Simulation summary

According to HSE06, (NS2)(AsF6) in C2/m has a calculated Eg of 3.36 eV.